Calculated properties

HSE06 hybrid DFT predicts that a substitutional Ta impurity at the Al site in YAl$_3$N$_4$ in Cm (an ordered alloy, on the 2a site with 4 N neighbours at a mean 1.95 Å) (remark: spin-orbit coupling matters here, and is left out; less sure for a partly filled d or f shell; a charge may not be stable; the host's gap may be too narrow) has a (-/0) CTL above the VBM of 3.69 eV and a (-/0) CTL below the CBM of 0.05 eV.
G0W0 from r²SCAN + r²SCAN+rVV10 relaxation energies gives Ru at an interstitial site in 2H-MoS$_2$ (remark: a lower state may be missing; less sure for a partly filled d or f shell; a charge may not be stable; not converged with the cell's size; not checked against measurements) a (2-/-) CTL above the VBM of 1.28 eV.
r²SCAN+rVV10 gives interstitial S inside the layer in free-standing monolayer GaS (remark: one charge is never the lowest in HSE06 (negative U); such values missed their lab check) a (+/2+) CTL above the VBM of -0.56 eV, a (+/2+) CTL below the CBM of 3.36 eV, a (+2/+1) transition level referenced to vacuum of -7.05 eV, a (0/+) CTL above the VBM of -0.25 eV, a (0/+) CTL below the CBM of 3.06 eV and a (+1/0) transition level referenced to vacuum of -6.75 eV.
HISS gives a substitutional N impurity at the O site in α-quartz SiO$_2$ in P3$_2$21 (net spin 2 μB at charge +1 and 1 μB at charge 0) (remark: this method missed its lab check) a (0/+) CTL above the VBM of 1.99 eV and a (0/+) CTL below the CBM of 6.99 eV.
HSE06 hybrid DFT predicts that Au at an interstitial site in beta-Si$_3$N$_4$ (in its lowest form at each charge) (remark: not checked against measurements) has a (0/+) CTL above the VBM of 3.30 eV, a pressure coefficient of the (+1/0) transition level relative to the valence band maximum of 3 meV/GPa and a d(E$_C$ − E$_T$)/dp, +1/0 level of 10 meV/GPa.
r²SCAN with HSE06 band edges predicts that a substitutional W impurity at the Hf site in HfZrO$_4$ in P2$_1$ (an ordered alloy) (remark: spin-orbit coupling matters here, and is left out; less sure for a partly filled d or f shell; the host's gap may be too narrow) has a (+/2+) CTL above the VBM of 3.07 eV, a (+/2+) CTL below the CBM of 2.64 eV, a (0/+) CTL above the VBM of 3.35 eV and a (0/+) CTL below the CBM of 2.36 eV.
G0W0 from r²SCAN + r²SCAN+rVV10 relaxation energies predicts that a substitutional Ti impurity at the Ge site in cristobalite-like GeSe$_2$ in I-42d (remark: less sure for a partly filled d or f shell; a charge may not be stable; not converged with the cell's size; not checked against measurements) has a (-/0) CTL above the VBM of 1.92 eV.
r²SCAN+rVV10 gives Si_Se in free-standing monolayer 2H-MoSe$_2$ (remark: such values missed their lab check) a (-/0) CTL above the VBM of 0.96 eV, a (-/0) CTL below the CBM of 0.61 eV and a (0/-1) transition level referenced to vacuum of -4.62 eV.
dielectric-dependent range-separated hybrid r²SCAN gives Ti on W's site beside a vacancy of Se in free-standing monolayer 2H-WSe2 (remark: such values missed their lab check) a (2-/-) CTL above the VBM of 1.86 eV, a (2-/-) CTL below the CBM of 0.71 eV and a (-1/-2) transition level referenced to vacuum of -3.90 eV.
DD-r²SCAN gives a substitutional Al impurity at the La site in hexagonal La$_2$O$_3$ (in its lowest form at each charge) (remark: not checked against measurements) a (-/0) CTL above the VBM of 5.33 eV, a pressure coefficient of the (0/-1) transition level relative to the valence band maximum of 12 meV/GPa and a d(E$_C$ − E$_T$)/dp, 0/-1 level of -9 meV/GPa.
r²SCAN+rVV10 with spin–orbit coupling gives free-standing GaSe monolayer with C at the Se site (remark: such values missed their lab check) a (+/2+) CTL above the VBM of -0.76 eV, a (+/2+) CTL below the CBM of 3.33 eV, a (+2/+1) transition level referenced to vacuum of -6.82 eV, a (0/+) CTL above the VBM of -0.17 eV, a (0/+) CTL below the CBM of 2.73 eV and a (+1/0) transition level referenced to vacuum of -6.22 eV.
r2SCAN meta-GGA predicts that a defect pair of Zn at a substitutional site and As at a substitutional site in Si (in its lowest form at each charge) (remark: the spin is unsure; one charge would lose its carrier to a band) has a (0/+) CTL above the VBM of -0.11 eV, a pressure coefficient of the (+1/0) transition level relative to the valence band maximum of -5 meV/GPa and a d(E$_C$ − E$_T$)/dp, +1/0 level of -13 meV/GPa.